Simulation summary

## MgPb₃ (P-6m2, No. 187)
r2SCAN results
ρ_calc: 9.29 g/cm³
formation energy with respect to competing phases: 59 meV atom⁻¹
atomisation energy per atom: 2.55 eV per atom
total density of states (TDOS) at E_F: 0.49 per eV per atom

## Si₂TeSe₂ (Cc, No. 9)
phonons at Γ and the response to a field (r²SCAN+rVV10) results
DC dielectric constant specified in the AMSET settings: 8.2
effective polar optical phonon energy ħω_po: 30 meV

## Sc₆FeTe₂ (P-62m, No. 189)
Meep, on r²SCAN results
wire-grid extinction ratio (ER) at λ = 365 nm: 22.1 dB
wire grid polarizer transmission (365 nm): 65 %

## (111)-oriented Cs₂AgInCl₆ double perovskite surface
r2SCAN results
surface formation energy: 0.2 J/m^2

## Mn₃Nb₆O₁₁ (P-3m1, No. 164)
HSE06 results
calculated minimum direct band gap: 1.67 eV
calculated band gap with SOC: 1.27 eV

## CaBi₄O₉ (P2/c, No. 13)
DD-RSH-CAM with spin-orbit coupling results
calculated bandgap difference (lowest direct − fundamental, DD-RSH-CAM): 0.27 eV

## Pt₅Ag (P4/mmm, No. 123)
r2SCAN results
calculated band-gap energy: 0.0 eV

## CuHgMn₂O₆ (P1, No. 1), temperature: 300
r²SCAN+U results
remark: without scattering by spins
largest principal value of the r2SCAN+U BTE lattice thermal conductivity tensor at room temperature: 3.87 W/m-K
orientation-averaged κ_ph at room temperature with all elements monoisotopic (Boltzmann transport, r2SCAN with a Hubbard U correction): 3.11 W/m-K
a-axis lattice thermal conductivity κ_lat at room temperature (r2SCAN+U, phonon BTE): 2.62 W/m-K
lattice thermal conductivity along the b axis at room temperature (BTE, r2SCAN+U): 2.56 W/m-K
κ_L along c at room temperature (r2SCAN+U, phonon BTE): 2.04 W/m-K

## (0001)-oriented Ca₃ZnO₄ surface (R-3c, No. 167)
r2SCAN results
VBM depth below vacuum: 3.9 eV

## ZrNbTc (I4mm)
PBEsol results
electrical resistivity at 300 K: 10 μΩ cm

## TlNb6Te3S5 (P-6)
r²SCAN+rVV10 results
net magnetic moment μ: 0.0 μB/atom

## Sr₂Hf₇O₁₆ (R-3, No. 148)
r²SCAN+rVV10 results
net magnetic moment μ: 0.0 μB/atom